Simulation summary

We ran rev-vdW-DF2 on O_ad on CoSi2(110) (mixed Co/Si termination) (oxygen coverage of 1.2 nm⁻², most stable position) and found that its height of O above the clean surface's top atoms is 1.06 Å, its distance from O to the nearest Si is 1.70 Å and its Bader charge of O is -1.56 e.
We ran rev-vdW-DF2 on the transition state for diffusion of O into the Si-terminated hexagonal MoSi2(10-11) surface (end states: most stable surface site and most stable subsurface site down to 2.15 Å, moving atom: the most weakly adsorbed of 4 O per cell (5.6 nm⁻²), others remain adsorbed) (remark: the saddle leads to a state with a displaced host atom) and found that its height of O above the clean surface's top atoms is -1.16 Å, its distance from O to the nearest Si is 1.79 Å, its distance from O to the nearest Mo is 2.19 Å, its distance from O to the nearest other O of the layer is 2.63 Å and its Bader charge of O is -1.53 e.